Crystal; Space group; Case; Theory; Remark; Binding energy (positive if they attract) [eV]
cobalt (Co); Fm-3m, #225; C_i-O_i defect pair, 108-site supercell, 3.70 Å apart, sharing 1 host neighbour, C beside 6 Co, O beside 6 Co; r2SCAN; "not checked against measurements; r2SCAN overstates cobalt's moment"; -0.006